Simulation summary

CH₃F adsorbate on non-crystalline Al₂O₃ with an areal density of 7.2 OH groups per nm², not dissociated, surface concentration 0.90E14 cm-2 / HSE06-D3//r²SCAN+rVV10 (remark: not checked against measurements; one small patch, and a learned potential made the glass; the surface is metastable, as it has a lower form) / E_ads (negative for stable adsorption): -0.53 eV
the reaction SiH3N(CH3)2* → SiH2N(CH3)2* + H* on Mo(111) / harmonic transition-state theory on optB88-vdW//rev-vdW-DF2 (remark: the same calculation in rev-vdW-DF2 missed its lab check on barriers; it probably has a faster way to split) / log10 of the forward rate constant in s⁻¹ at 200 °C: 12.9 / log10 of the forward rate constant in s⁻¹ at 300 °C: 12.9 / log10 of the forward rate constant in s⁻¹ at 400 °C: 12.9 / 300 °C reverse rate constant per site at unit coverages, log10(k/s⁻¹): 1.0 / log10 of the reaction probability per gas-surface collision at 300 °C: 0.0
O adatom on Cl-terminated Ge(100)(2×1), both atoms of each dimer bearing one Cl, 0.78/nm² coverage / HSE06-D3//r²SCAN+rVV10 (remark: not checked against measurements; a bond of the surface opens) / E_ads (negative for stable adsorption): -5.21 eV / adsorption energy relative to ½ O₂: -2.50 eV
H adsorbed on clean TiN(100), coverage 11.2 nm⁻², reaction H(g) → H(surface), surface unit cell of 0.71 nm² / RPBE//r²SCAN+rVV10 (remark: not checked against measurements; a rebuilt layer, which a real surface needn't reach) / mean energy of reaction for building up this coverage from zero: -2.16 eV
aqueous conversion of [Hf(C2O4)(OH)3(H2O)]⁻ (distorted octahedral, singlet, ligand bound by 2 carboxyl O) to [Hf(C2O4)(OH)3(H2O)2]⁻ (pentagonal bipyramidal, singlet, ligand bound by 2 carboxyl O), balanced by liquid water; ligand, in any protonation state: oxalate / ωB97M-V/SMD//B3LYP-D4 with no outer waters (remark: not checked against measurements) / ΔG° at 25 °C: 21.7 kJ/mol
gaseous MnCl(CO)2, name: dicarbonylchloromanganese / binary-encounter-Bethe (BEB) theory on Hartree-Fock orbitals with an ωB97M-V threshold (remark: not checked against measurements; Hartree-Fock's electronic state may differ from DFT's) / maximum total electron-impact ionization cross section: 11.1 Å² / electron energy at which the ionization cross section peaks: 87 eV
[Ga(C₄H₅NO₂)(OH)(H₂O)₄]2+ in water, octahedral, singlet, ligand bound by 1 carbonyl O, protonated at amide N; ligand, in any protonation state: succinimidate / B3LYP-D4/C-PCM with no outer waters / bond length from Ga to the ligand's carbonyl O: 2.023 Å / Ga–O(hydroxide) bond distance: 1.862 Å / shortest bond distance between gallium and an aqua ligand: 2.031 Å / longest Ga–O(aqua) distance: 2.052 Å
the reaction Si3H8* → SiH3SiH2SiH2* + H* on Ni-terminated δ-Ni2Si(100) (axes b < a < c) / harmonic transition-state theory on optB88-vdW//rev-vdW-DF2 (remark: the same calculation in rev-vdW-DF2 missed its lab check on barriers; the barrier may be too low, as DFT didn't follow the whole path; it probably has a faster way to split) / log10 of the reaction probability per gas-surface collision at 300 °C: 0.0